Simulation summary

Formula & Space group & Method & Reciprocal of the direction-averaged inverse hole effective mass [m₀] & ΔH$_{mix}$ relative to SnO$_2$ (P42/mnm) and SiO$_2$ (P42/mnm) [meV/atom] \\
\hline
Sn$_3$SiO$_8$ & #71 & DFT (LDA) & 1.354 & 87.69 \\